## an isolated pair of neutral Cl and Ta atoms, lowest electronic state found, classical scattering by the repulsive part of the potential, by centre-of-mass energy
scalar-relativistic MP2 results
remark: not checked against measurements; less sure, as one determinant describes the pair poorly
momentum-transfer cross section (at 100 eV): 4.10 Å²
momentum-transfer cross section (at 300 eV): 2.54 Å²
momentum-transfer cross section (at 1000 eV): 1.35 Å²
momentum-transfer cross section (at 3000 eV): 0.698 Å²

## one Ag atom on free-standing pristine monolayer 1T-PtS2
r2SCAN+rVV10 results
remark: this method missed its lab check; the highest hop lies on one face, not in the crossing
energy relative to the free atom (at the transition state for passing through): 1.74 eV
energy relative to bulk Ag (at the transition state for passing through): 4.91 eV

## pair of neutral K and Au atoms in vacuum, lowest electronic state found, the interaction energy over the bare nuclei's repulsion
scalar-relativistic r2SCAN results
remark: not checked against measurements
screening function (0.3 Å apart): 0.120
screening function (0.35 Å apart): 0.0939
screening function (0.4 Å apart): 0.0742
screening function (0.45 Å apart): 0.0590
screening function (0.5 Å apart): 0.0476
screening function (0.6 Å apart): 0.0321

## gaseous GaFCl2, name: dichlorofluorogallium
binary-encounter-Bethe (BEB) theory on Hartree-Fock orbitals with an ωB97M-V threshold results
peak total electron-impact ionization cross section: 8.99 Å²

## bare W(110), reaction [C2H5O]* + Hf(NEtMe)4 → NEtMe* + [C2H5O]Hf(NEtMe)3 (Hf(NEtMe)4 = tetrakis(ethylmethylamido)hafnium) at a full inhibitor layer of ethanol (bound by EtOH → C2H5O* + ½ H2; 6.7 per nm²), 1.48 nm² cell, gas at 10 Pa
transition-state theory on r2SCAN+rVV10 results
remark: not checked against measurements; a structure isn't fully relaxed; an inhibitor lifts off the surface, over an unknown barrier; from a constrained structure, not a true saddle; the final products' energy is unknown; with estimated vibrations
log10 of the net rate per site in s⁻¹, ignoring competing reactions (150 °C): -54.5
log10 of the net rate per site in s⁻¹, ignoring competing reactions (250 °C): -45.5
log10 of the net rate per site in s⁻¹, ignoring competing reactions (350 °C): -39.3

## elementary step *NO → *N + *O on the Si-terminated (10-12) surface of TaSi2
optB88-vdW//rev-vdW-DF2 results
remark: not checked against measurements; the surface itself rearranges
reaction energy (each species adsorbed separately): -3.43 eV

## gas-phase dissociative ionization e⁻ + SH(NMe2) → SH + NMe2⁺ + 2 e⁻
r2SCAN-D4//ωB97X-D3(BJ) results
remark: not checked against measurements; a ground state's spin is unsure; the ion is taken intact, though it has a lower isomer
thermochemical threshold energy at 0 K: 10.88 eV

## bare Cu(111), 1,2,4-triazole adsorbed, 0.88 nm² cell, gas at 10 Pa
transition-state theory on optB88-vdW//r2SCAN+rVV10 results
remark: not checked against measurements
log10 of the equilibrium fractional coverage by the intact molecule, ignoring reactions (250 °C): -5.3